Relaxed structures from a DFT study of the recoil ejection of Al(OH2) from the surface of AlN(0001), with OH on three in four of the top Al atoms and H2O on the rest

They can include metastable forms, forms that only their symmetry keeps from distorting, and reference structures, such as a clean host or a free molecule. Many lattices were held, and may come from another functional. Learned potentials proposed many of the starting structures, and made any amorphous part.

A slab (48 Al, 24 H, 48 N and 12 O atoms), relaxed in r2SCAN with the first 57 atoms held:
132
Lattice="10.7517 0 0 -5.3759 9.3113 0 0 0 25.4" pbc="T T F"
H 1.787 0.009 2
H -0.886 1.552 2
H 1.787 3.095 2.001
H 7.163 3.113 2
H 4.49 4.656 2.001
H 1.786 6.216 2.001
H 7.163 6.198 2.001
H -0.886 7.76 2.001
H 1.787 9.302 2.001
N 7.169 0.002 3.023
N 4.48 1.552 3.023
N 9.854 1.552 3.022
N 1.793 3.105 3.023
N 7.169 3.102 3.023
N -0.896 4.656 3.023
N 4.478 4.656 3.023
N -3.583 6.209 3.023
N 1.793 6.206 3.023
N -0.898 7.759 3.023
N 4.48 7.759 3.023
N -3.583 9.31 3.023
Al 3.62 0.064 3.588
Al 0.896 1.552 3.617
Al 6.199 1.552 3.587
Al 3.621 3.04 3.587
Al -1.756 3.167 3.588
Al 0.823 4.655 3.587
Al 6.272 4.655 3.617
Al -1.755 6.144 3.587
Al 3.62 6.271 3.587
Al 0.896 7.759 3.617
Al 6.199 7.759 3.587
Al 3.621 9.248 3.588
N 3.584 0 5.482
N 8.96 0 5.482
N 0.896 1.552 5.482
N 6.272 1.552 5.482
N -1.792 3.104 5.482
N 3.584 3.104 5.482
N 0.896 4.656 5.482
N 6.272 4.656 5.482
N -1.792 6.207 5.482
N 3.584 6.207 5.482
N -4.48 7.759 5.482
N 0.896 7.759 5.482
Al 1.792 0 6.071
Al 7.168 0 6.071
Al -0.896 1.552 6.071
Al 4.48 1.552 6.071
Al 1.792 3.104 6.071
Al 7.168 3.104 6.071
Al -0.896 4.656 6.071
Al 4.48 4.656 6.071
Al -3.584 6.207 6.071
Al 1.792 6.207 6.071
Al -0.896 7.759 6.071
Al 4.48 7.759 6.071
N 9.847 1.556 7.948
N 1.781 0.008 7.951
N 4.485 1.554 7.958
N 1.797 3.105 7.961
N 7.16 3.11 7.955
N -0.883 4.65 7.957
N 4.481 4.655 7.959
N 1.788 6.212 7.965
N 7.172 6.197 7.95
N -0.897 7.761 7.959
N 4.484 7.755 7.95
N 1.79 9.305 7.962
Al 3.576 0.01 8.547
Al 6.276 7.749 8.549
Al 0.88 1.565 8.559
Al 6.277 1.556 8.571
Al 3.59 3.103 8.586
Al 8.951 3.11 8.57
Al 0.904 4.653 8.592
Al 6.268 4.657 8.585
Al -1.787 6.193 8.559
Al 3.587 6.207 8.571
Al 0.892 7.758 8.573
Al 3.592 9.306 8.556
N 3.551 0.006 10.431
N 0.856 1.563 10.432
N 8.937 3.117 10.445
N -1.772 6.19 10.435
N -4.459 7.748 10.426
N 3.593 9.295 10.435
N 6.287 1.543 10.463
N 3.603 3.089 10.479
N 0.925 4.651 10.495
N 6.266 4.67 10.467
N 3.587 6.217 10.451
N 0.871 7.769 10.478
Al 1.755 0.011 10.963
Al -0.931 7.757 10.982
Al 1.809 9.308 11.006
Al 4.489 1.523 11.075
Al 9.812 1.561 11.052
Al 1.801 3.07 11.084
Al 7.154 3.12 11.088
Al -0.887 4.634 11.086
Al 4.475 4.669 11.083
Al -3.565 6.208 11.059
Al 1.806 6.22 11.072
Al 4.504 7.756 11.056
O 1.518 0.075 12.797
O 4.531 1.134 12.799
O 9.553 1.482 12.794
O 1.795 2.703 12.813
O 6.921 3.195 12.83
O -0.944 4.507 12.829
O 4.363 4.795 12.834
O -3.37 6.394 12.818
O 1.87 6.483 12.828
O -1.201 7.819 12.806
O 4.706 7.903 12.811
O 2.014 9.064 12.836
H -2.081 7.326 13.016
H 2.012 8.047 13.024
H -4.727 8.905 13.025
H 8.241 0.166 13.133
H 1.521 1.051 13.059
H -1.181 8.78 13.093
H -0.949 2.31 13.236
H -3.095 5.565 13.24
H 4.953 7.063 13.227
H 5.243 1.566 13.293
H 2.539 3.051 13.322
H 5.088 4.355 13.302
H -0.233 4.924 13.33
H 2.609 6.015 13.252
H 7.648 2.862 13.368
